According to DFT (PBE), V₃WO₈ (Pmmm) (shear strain of +4.5% between the [010] and [001] directions) has an electronic DOS in a window of about ±0.4 eV centered on the Fermi energy of 0.513 states/eV per atom, a degree of spin polarisation around EF of 72.13 %, a largest local magnetic moment (spin contribution) of 1.557 Bohr magnetons, an E_strained − E_unstrained of 3.343 meV/atom and a shear stress of 2.314 GPa. At the DFT (LDA) level, Te (Pm-3m) shows an electronic DOS in a window of about ±0.4 eV centered on the Fermi energy of 0.548 states/eV per atom. According to DFT (r2SCAN), AgCu5Sn6 (P-3m1) has an electronic DOS in a window of about ±0.4 eV centered on the Fermi energy of 0.315 states/eV per atom. According to DFT (PBEsol), Ti₂WHfO₈ (Pmmm) (biaxial ε∥ = +1.6%, (001) plane) (remark: doubtful) has an electronic DOS in a window of about ±0.4 eV centered on the Fermi energy of 0.437 states/eV per atom, a degree of spin polarisation around EF of 30.97 % and a largest local magnetic moment (spin contribution) of 0.405 Bohr magnetons. According to DFT (r2SCAN), Sn₂CdPb₃Se₆ (Cmmm) (remark: doubtful) has an electronic DOS in a window of about ±0.4 eV centered on the Fermi energy of 0.040 states/eV per atom. According to DFT (r2SCAN), NbTa₂HfO₈ (Imm2) (under uniaxial strain of -1% in the [010] direction) has an electronic DOS in a window of about ±0.4 eV centered on the Fermi energy of 0.288 states/eV per atom, an E_strained − E_unstrained of 1.597 meV/atom and a uniaxial stress (+ tensile, − compressive) of -3.814 GPa. According to DFT (PBEsol), Ni5Co3Al8 (Pmmm) (on the lattice of Ru5Co3Al8) has an electronic DOS in a window of about ±0.4 eV centered on the Fermi energy of 0.528 states/eV per atom, a degree of spin polarisation around EF of -0.06 % and a largest local magnetic moment (spin contribution) of 0.624 Bohr magnetons. According to optB88-vdW, Ni₁₂Lu₂P₇ (P-6) (biaxial ε∥ = +3%, (0001) plane) has an electronic DOS in a window of about ±0.4 eV centered on the Fermi energy of 0.553 states/eV per atom. According to r2SCAN+D3(BJ), Sn₃TaSe₈ (P2/m) (biaxial ε∥ = +0.5%, (010) plane) has an electronic DOS in a window of about ±0.4 eV centered on the Fermi energy of 0.175 states/eV per atom, an E_strained − E_unstrained of 0.270 meV/atom and a mean in-plane stress σ∥ (positive = tensile) of 0.389 GPa. According to DFT (PBE), Ru2CoNiSi8 (P2/m) (at 6 GPa) has an electronic DOS in a window of about ±0.4 eV centered on the Fermi energy of 0.368 states/eV per atom. According to DFT (PBEsol), Ta6Cr7 (R-3m) has an electronic DOS in a window of about ±0.4 eV centered on the Fermi energy of 0.905 states/eV per atom. At the DFT (PBEsol) level, Si₇Ge₃Sn₄ (R3m) (biaxial ε∥ = +3%, (10-10) plane) shows an electronic DOS in a window of about ±0.4 eV centered on the Fermi energy of 0.161 states/eV per atom, an E_strained − E_unstrained of 16.85 meV/atom and a mean in-plane stress σ∥ (positive = tensile) of 3.551 GPa.